{"compound": "Ca3Pt2", "space_group": "P-3m1", "method": "r²SCAN", "V_zz at the Pt nucleus [×10²¹ V/m²]": -0.34, "asymmetry parameter η of the Pt EFG tensor": 0.00}
{"compound": "Zr8VSn2", "space_group": "Immm", "method": "r²SCAN", "mean spins by Hirshfeld partitioning (V) [μB]": 1.53}
{"compound": "SnGeS2", "space_group": "Pmc2_1", "method": "HSE06 + spin-orbit coupling", "undoped electrical conductivity over relaxation time along the c axis at 600 K [×10¹⁸ per Ω m s]": 1.9e-05}
{"compound": "cubic CdF2(111) on a SiO2(110) [I-42d] substrate", "method": "r²SCAN+rVV10", "work of separation (WoS) [J/m^2]": 0.49, "interfacial dipole energy [eV]": -0.96}
{"compound": "K2HgTiS4", "space_group": "I-4", "method": "r²SCAN+rVV10", "V_zz at the Hg nucleus [×10²¹ V/m²]": 28.9, "asymmetry parameter η of the Hg EFG tensor": 0.00, "magnitude of the Hg quadrupole coupling constant [MHz]": 270, "highest nuclear quadrupole resonance frequency of mercury [MHz]": 135}
{"compound": "K3Ce3US8", "space_group": "R-3m", "method": "r²SCAN+rVV10", "number of electrons in occupied 3p states per K atom": 6.0, "normalized first moment of the occupied K 3p projected density of states about the VBM [eV]": -14.42, "number of electrons in occupied 5d states per Ce atom": 1.7, "number of electrons in occupied 4f states per Ce atom": 1.2, "normalized first moment of the occupied Ce 4f projected density of states about the VBM [eV]": -0.32, "number of electrons in occupied 6d states per U atom": 2.3}
{"compound": "m-zirconium dioxide", "system": "N_O-Sr_Zr associate", "method": "r²SCAN", "remark": "N_O–Sr_Zr(+5) may not be converged", "E(3+/5+) - E_VBM [eV]": -0.37}
{"compound": "Li4SnOsO6", "space_group": "C2", "method": "r²SCAN", "net magnetic moment μ [Bohr magnetons per atom]": 0.17}
{"compound": "Ni14IrZn", "space_group": "Amm2", "method": "r²SCAN + spin-orbit coupling", "μ_orb of Ir (spins ∥ c) [Bohr magnetons]": 0.088, "Ir orbital magnetic moment (spin quantization axis along a) [Bohr magnetons]": 0.092}
{"compound": "La3CoGa2", "space_group": "C2/c", "method": "r²SCAN", "V_zz at the Co nucleus [×10²¹ V/m²]": 9.91, "asymmetry parameter η of the Co EFG tensor": 0.82, "magnitude of the Co quadrupole coupling constant [MHz]": 101, "highest nuclear quadrupole resonance frequency of cobalt [MHz]": 20.0, "V_zz at the Ga nucleus [×10²¹ V/m²]": -4.10, "asymmetry parameter η of the Ga EFG tensor": 0.60}
{"compound": "La2AuSb4", "space_group": "P-4m2", "method": "r²SCAN+rVV10", "V_zz at the Au nucleus [×10²¹ V/m²]": 6.29, "asymmetry parameter η of the Au EFG tensor": 0.00}
{"compound": "Ag6Au2Ga", "space_group": "C2/m", "method": "r²SCAN", "V_zz at the Au nucleus [×10²¹ V/m²]": -2.81, "asymmetry parameter η of the Au EFG tensor": 0.12, "magnitude of the Au quadrupole coupling constant [MHz]": 37.2, "highest nuclear quadrupole resonance frequency of gold [MHz]": 18.7}
{"compound": "IrInGe", "space_group": "P4/nmm", "method": "r²SCAN", "V_zz at the Ir nucleus [×10²¹ V/m²]": 1.60, "asymmetry parameter η of the Ir EFG tensor": 0.00, "magnitude of the Ir quadrupole coupling constant [MHz]": 31.6, "highest nuclear quadrupole resonance frequency of iridium [MHz]": 15.8}
{"compound": "LaPtZn2Ga", "space_group": "Imm2", "method": "r²SCAN", "V_zz at the Pt nucleus [×10²¹ V/m²]": 7.94, "asymmetry parameter η of the Pt EFG tensor": 0.67}
{"compound": "LiHgPd2F8", "space_group": "C2/m", "method": "r²SCAN shifted to the HSE06 gap", "linear absorption coefficient (direct transitions, 589 nm) [per μm]": 13}
{"compound": "Ta4AuC2S", "space_group": "P-6m2", "method": "r²SCAN", "V_zz at the Au nucleus [×10²¹ V/m²]": -43.5, "asymmetry parameter η of the Au EFG tensor": 0.00, "magnitude of the Au quadrupole coupling constant [MHz]": 576, "highest nuclear quadrupole resonance frequency of gold [MHz]": 288, "V_zz at the C nucleus [×10²¹ V/m²]": 0.18}
{"compound": "Na3Zn2PdO6", "space_group": "C2/m", "method": "HSE06", "theoretical energy band gap [eV]": 0.12}
{"compound": "La2IrGa2", "space_group": "C2/m", "method": "r²SCAN", "V_zz at the Ir nucleus [×10²¹ V/m²]": 17.9, "asymmetry parameter η of the Ir EFG tensor": 0.73, "magnitude of the Ir quadrupole coupling constant [MHz]": 352, "highest nuclear quadrupole resonance frequency of iridium [MHz]": 191}
{"compound": "Li5Ni3Ti2O10", "space_group": "P-1", "method": "r²SCAN+U shifted to the HSE06 gap", "linear absorption coefficient (direct transitions, 589 nm) [per μm]": 3.8}
{"compound": "RbCr3O8", "space_group": "C2/m", "system": "300 K", "method": "r²SCAN+U", "phonon frequency at 50% of cumulative κ_lat (grain size 100 nm) [1/cm]": 117, "phonon frequency at 90% of cumulative κ_lat (grain size 100 nm) [1/cm]": 372}
{"compound": "BaAg2SnS4", "space_group": "I222", "system": "single point on the r2SCAN geometry", "method": "G0W0@HSE06", "theoretical minimum direct band gap [eV]": 2.67}
{"compound": "BaAuZn", "space_group": "P-6m2", "method": "r²SCAN", "V_zz at the Au nucleus [×10²¹ V/m²]": 27.3, "asymmetry parameter η of the Au EFG tensor": 0.00}
{"compound": "2H-barium nickelate", "system": "La_Ba center", "method": "r²SCAN with HSE06 band edges", "remark": "further charges may be stable", "E(0/1+) - E_VBM [eV]": 2.41, "E_CBM - E(0/1+) [eV]": 0.84}
{"compound": "Ti3Co2Pt", "space_group": "P4/mmm", "method": "r²SCAN + spin-orbit coupling", "Pt orbital magnetic moment (spin quantization axis along [110]) [Bohr magnetons]": 0.010}